According to r2SCAN meta-GGA, arsenic on the gallium site near the Al2O3/arsenic-terminated GaAs(001) interface (2.5 Å toward the GaAs interior from interface 2, at the lower, As-terminated (001) face of GaAs against Al2O3, 4 As neighbour shell) (remark: one site in one model; the same calculation in HSE06 missed its lab check) has an effective Hubbard correlation energy U of the defect at charge +1 of 0.06 eV. According to TASK, arsenic on the gallium site near the Al2O3/arsenic-terminated In0.5Ga0.5As(001) interface (5.4 Å toward the In0.5Ga0.5As interior from interface 2, at the lower, As-terminated (001) face of In0.5Ga0.5As against Al2O3, 4 As neighbour shell) (remark: one site in one model; the same calculation in HSE06 missed its lab check) has an effective Hubbard correlation energy U of the defect at charge +1 of 0.30 eV and an effective Hubbard correlation energy U of the defect at charge 0 of 0.78 eV. According to HSE06 hybrid DFT, interstitial H near the interface of SiO2 on relaxed Si0.25Ge0.75(001) (within amorphous SiO2, 1.2 Å off interface 2, attached to 1 Ge in charge state q = +1, to 1 Si in charge state q = -1) (remark: one site in one model; its rebonding leaves an atom further out short of a bond; its depth differs with its charge; this method missed its lab check) has an effective Hubbard correlation energy U of the defect at charge 0 of -0.17 eV. According to r2SCAN meta-GGA, O interstitial near the amorphous Al2O3/amorphous In3GaZn2O8 interface (7.3 Å into amorphous In3GaZn2O8 from interface 2, bonded to 1 In + 1 O + 1 Zn at charge +2 and to 2 In + 2 Zn at charge -2) (remark: one site in one model; not converged with the cell's size; the same calculation in HSE06 missed its lab check) has an effective Hubbard correlation energy U of the defect at charge +1 of 0.34 eV. According to HSE06 hybrid DFT, H_i near the o-HfO2(100)/a-SiO2 interface (within amorphous SiO2, 0.7 Å off interface 1, attached to 1 O in charge state q = +1, to 1 Si in charge state q = -1) (remark: one site in one model; this method missed its lab check) has an effective Hubbard correlation energy U of the defect at charge 0 of -6.29 eV. At the HSE06 hybrid DFT level, interstitial H near the interface of nitrided SiO2 on Si0.75Ge0.25(110) strained to Si (within amorphous SiO2, 0.5 Å off interface 1, attached to 1 N in charge state q = +1, to 1 Si in charge state q = -1) (remark: one site in one model; the H stays a proton, with its electrons on the stack's own atoms; this method missed its lab check) shows an effective Hubbard correlation energy U of the defect at charge 0 of -0.73 eV. At the HISS level, a Ga vacancy near the interface of SiO2 on the polar faces of GaN (GaN (0001) Ga-face against SiO2, interface 1, 0.6 Å into GaN, site bonded to 3 N + 1 O) (remark: one site in one model; a nearby site is lower; a lower state of another sort isn't counted; includes a wider rearrangement of the stack; the same calculation in HSE06 missed its lab check) shows an effective Hubbard correlation energy U of the defect at charge -2 of 0.92 eV. According to r2SCAN meta-GGA, C in place of Si close to the boundary between the SiO2 film and the 4H-SiC(11-20) substrate (distance to interface 2 = 0.6 Å, in a-SiO2, nearest neighbors 1 × C, 3 × O) (remark: one site in one model; involves a charge that breaks a bond of the interface's own; the same calculation in HSE06 missed its lab check) has an effective Hubbard correlation energy U of the defect at charge 0 of 1.81 eV. According to TASK, Ga vacancy point defect near the junction of InP(001) and In0.5Ga0.5As lattice-coherent with it in the plane (8.1 Å into the In0.5Ga0.5As from interface 1, site bonded to 4 As) (remark: one site in one model; a broken-symmetry spin state; the same calculation in HSE06 missed its lab check) has an effective Hubbard correlation energy U of the defect at charge -2 of 0.36 eV. According to TASK, an O vacancy near the interface of amorphous HfO2 on monolayer WS2 (4.3 Å into the amorphous HfO2 from interface 2, at a site bonded to 4 Hf) (remark: one site in one model; includes a wider rearrangement of the stack; not converged with the cell's size; a lower structure may be missing; the same calculation in HSE06 missed its lab check) has an effective Hubbard correlation energy U of the defect at charge +1 of -0.79 eV. According to r2SCAN meta-GGA, an Al vacancy near the interface of SiO2 on polar Al0.25Ga0.75N surfaces (3.9 Å into the Al0.25Ga0.75N from interface 2 (N-face (000-1) Al0.25Ga0.75N against SiO2), site bonded to 4 N) (remark: one site in one model; the defect moves or rebonds away from this site; not converged with the cell's size; a broken-symmetry spin state; the same calculation in HSE06 missed its lab check) has an effective Hubbard correlation energy U of the defect at charge +2 of -0.47 eV and an effective Hubbard correlation energy U of the defect at charge +1 of -0.02 eV. At the DD-PBE0 level, interstitial O in a non-crystalline In-Ga-Zn mixed oxide (In:Ga:Zn = 2:1:3 by moles of metal) (at a site where it rests at charge 0 as a peroxide ion, with O bonded to Zn at 1.98 Å, Zn at 2.06 Å, Zn at 2.07 Å, and O bonded to Zn at 1.92 Å, In at 2.20 Å) (remark: a learned potential made the glass; not checked against measurements, and a related check on crystals missed; a single hole may be bound too weakly; one site in one model) shows a correlation energy U including structural relaxation of -0.79 eV. According to TASK, interstitial Si near the interface of HfO2/SiO2 on Si(001) (2.5 Å into the amorphous HfO2 from interface 2, the first interface of SiO2 with HfO2, bonded to 1 Hf + 3 O at charge +2, bonded to 1 Hf + 3 O at charge 0) (remark: one site in one model; includes a wider rearrangement of the stack; not converged with the cell's size; the same calculation in HSE06 missed its lab check) has an effective Hubbard correlation energy U of the defect at charge +1 of -0.50 eV. According to HSE06 hybrid DFT, oxygen interstitial (O_i) in amorphous InGaZnO4 (at a site where it rests at charge 0 as a peroxide ion, with O bonded to Ga at 1.86 Å, Ga at 2.25 Å, and O bonded to Zn at 1.92 Å) (remark: a learned potential made the glass; not checked against measurements, and a related check on crystals missed; a single hole may be bound too weakly; one site in one model; includes a lasting rearrangement of the glass) has a correlation energy U including structural relaxation of -0.17 eV. At the HSE06 hybrid DFT level, H interstitial near the amorphous La2O3/amorphous HfO2 interface (within amorphous La2O3, 6.3 Å off interface 2, attached to 1 O in charge state q = +1, to 4 La in charge state q = -1) (remark: one site in one model; the H stays a proton, with its electrons on the stack's own atoms; its depth differs with its charge; this method missed its lab check) shows an effective Hubbard correlation energy U of the defect at charge 0 of -1.81 eV. According to HISS, interstitial In near the a-SiO2/a-InGaZnO4 interface in structure model 2 (amorphous SiO2 layer, 0.6 Å away from interface 1, bonded to 6 oxygen atom(s) when the charge is +3 and 6 when it is +1) (remark: one site in one model; includes a wider rearrangement of the stack; not converged with the cell's size; the same calculation in HSE06 missed its lab check) has an effective Hubbard correlation energy U of the defect at charge +2 of -1.34 eV. At the HSE06 hybrid DFT level, Ga vacancy point defect near the junction of GaN(0001) and Al0.25Ga0.75N lattice-coherent with it in the plane (1.6 Å into the GaN from interface 2 (N-face (000-1) GaN against Al0.25Ga0.75N), site bonded to 4 N) (remark: one site in one model; the defect moves or rebonds away from this site; a broken-symmetry spin state; this method missed its lab check) shows an effective Hubbard correlation energy U of the defect at charge +2 of -0.11 eV and an effective Hubbard correlation energy U of the defect at charge +1 of -0.18 eV. According to r2SCAN meta-GGA, a near-interface Ge vacancy in SiO2/Si0.5Ge0.5(001) (Si0.5Ge0.5 pseudomorphic to Si) (at a depth of 6.2 Å in the Si0.5Ge0.5 from interface 2, with 2 Ge + 2 Si as nearest neighbors) (remark: one site in one model; not converged with the cell's size; the same calculation in HSE06 missed its lab check) has an effective Hubbard correlation energy U of the defect at charge 0 of 0.37 eV and an effective Hubbard correlation energy U of the defect at charge -1 of 0.31 eV. At the r2SCAN meta-GGA level, O interstitial near the amorphous Al2O3/amorphous InGa3Zn2O8 interface (at a depth of 3.6 Å in amorphous Al2O3 from interface 1, bonded to 1 Al + 1 O for q = +1 and to 4 Al for q = -2) (remark: one site in one model; the same calculation in HSE06 missed its lab check) shows an effective Hubbard correlation energy U of the defect at charge 0 of 1.03 eV and an effective Hubbard correlation energy U of the defect at charge -1 of 0.31 eV. According to TASK, an interstitial H defect in the near-interface region of a HfO2/SiO2/Si0.75Ge0.25(001) stack with the Si0.75Ge0.25 strained to match Si (0.6 Å into the amorphous SiO2 from interface 4, the lower (001) face of Si0.75Ge0.25 against SiO2, bonded to 2 Si at charge +1, bonded to 1 Si at charge -1) (remark: one site in one model; its depth differs with its charge; the same calculation in HSE06 missed its lab check) has an effective Hubbard correlation energy U of the defect at charge 0 of 0.90 eV. At the r2SCAN meta-GGA level, a regular Si atom (as a self-trapping site) near the interface of SiO2 on Si3N4 (2.4 Å from interface 1 in a-Si3N4, coordinated by 4 N) (remark: one site in one model; the same calculation in HSE06 missed its lab check) shows an effective Hubbard correlation energy U of the defect at charge -1 of 0.97 eV. At the TASK level, V_N defect in the interface region of Al2SiO5 on GaN(0001) (3.5 Å deep in GaN from interface 2, the N-polar (000-1) face of GaN in contact with Al2SiO5, 4-fold Ga coordinated) (remark: one site in one model; not converged with the cell's size; an unsure charge correction; the same calculation in HSE06 missed its lab check) shows an effective Hubbard correlation energy U of the defect at charge +2 of -0.45 eV and an effective Hubbard correlation energy U of the defect at charge +1 of 2.32 eV. According to HISS, a germanium vacancy (V_Ge) in the vicinity of the Ge(001)-HfO2 interface (Ge region, 4.7 Å from its upper (001) boundary with HfO2 (interface no. 1), 4 Ge in the site's first coordination shell) (remark: one site in one model; not converged with the cell's size; the same calculation in HSE06 missed its lab check) has an effective Hubbard correlation energy U of the defect at charge 0 of 0.27 eV, an effective Hubbard correlation energy U of the defect at charge -1 of 0.11 eV, an effective Hubbard correlation energy U of the defect at charge -2 of 0.53 eV and an effective Hubbard correlation energy U of the defect at charge -3 of 0.37 eV. According to HISS, interstitial H near the interface of amorphous SiO2 on β-Ga2O3(010) (1.6 Å into the amorphous SiO2 from interface 2, bonded to 1 O at charge +1, bonded to 1 Ga at charge -1) (remark: one site in one model; the H stays a proton, with its electrons on the stack's own atoms; its depth differs with its charge; the same calculation in HSE06 missed its lab check) has an effective Hubbard correlation energy U of the defect at charge 0 of -1.61 eV.